Computed values

Compound & Symmetry & Case & Theory & Atomization energy per atom [eV per atom] \\
\hline
scheelite SrWO4 & I41/a & on the r2SCAN structure & RPA & 6.11 \\
Heusler Rh2MnGe & Fm-3m & on the r2SCAN structure & RPA & 4.97 \\